Formula & Space group & Case & Functional & Remark & Result \\
\hline
diamond cubic silicon & - & Sn-vacancy complex (Sn_Si–V_Si), N↑ − N↓ equivalent to 1 μB at q = +1 and 2 μB at q = 0 & r2SCAN & it has rearranged away from the named sites; the spin is unsure; depends on the cell's size; such values missed their lab check & relaxation energy in charge state +1, from the equilibrium geometry of charge state 0 0.02 eV; electron–phonon coupling strength (Huang–Rhys factor) in charge state +1, from the geometry of charge state 0 0.60; ħω_eff, charge state q = +1, along the +1/0 configuration coordinate 29 meV; relaxation energy in charge state 0, from the equilibrium geometry of charge state +1 0.02 eV; electron–phonon coupling strength (Huang–Rhys factor) in charge state 0, from the geometry of charge state +1 0.62; ħω_eff, charge state q = 0, along the +1/0 configuration coordinate 30 meV \\
beta-Si3N4 & P63/m & Rh on Si's site, net spin 3 μB at charge -2 and 2 μB at charge -3, in a metastable form at charge -3 & HSE06 & one charge is never the lowest (negative U); such values missed their lab check & relaxation energy in charge state -2, from the equilibrium geometry of charge state -3 1.34 eV; electron–phonon coupling strength (Huang–Rhys factor) in charge state -2, from the geometry of charge state -3 52; ħω_eff, charge state q = -2, along the -2/-3 configuration coordinate 22 meV; relaxation energy in charge state -3, from the equilibrium geometry of charge state -2 0.70 eV; electron–phonon coupling strength (Huang–Rhys factor) in charge state -3, from the geometry of charge state -2 28; ħω_eff, charge state q = -3, along the -2/-3 configuration coordinate 19 meV \\
polar orthorhombic hafnium oxide & Pca21 & Ti atom occupying a Hf lattice site (Ti_Hf), N↑ − N↓ equivalent to 0 μB at q = 0 and 1 μB at q = -1 & DD-r2SCAN & such values missed their lab check & relaxation energy in charge state 0, from the equilibrium geometry of charge state -1 1.10 eV; electron–phonon coupling strength (Huang–Rhys factor) in charge state 0, from the geometry of charge state -1 22; ħω_eff, charge state q = 0, along the 0/-1 configuration coordinate 45 meV; relaxation energy in charge state -1, from the equilibrium geometry of charge state 0 1.16 eV; electron–phonon coupling strength (Huang–Rhys factor) in charge state -1, from the geometry of charge state 0 24; ħω_eff, charge state q = -1, along the 0/-1 configuration coordinate 43 meV \\
α-quartz SiO2 & P3221 & interstitial Na, net spin 0 μB at charge +1 and 1 μB at charge 0 & DD-r2SCAN & one charge is never the lowest (negative U); such values missed their lab check & relaxation energy in charge state +1, from the equilibrium geometry of charge state 0 3.62 eV \\
bixbyite In2O3 & Ia-3 & S on O's site, net spin 0 μB at charge +4 and 1 μB at charge +3, in a metastable form at charge +4 & HSE06 & the same atoms are lower as another defect; one charge is never the lowest (negative U); from an extrapolated curve; such values missed their lab check & relaxation energy in charge state +4, from the equilibrium geometry of charge state +3 1.95 eV; relaxation energy in charge state +3, from the equilibrium geometry of charge state +4 2.94 eV \\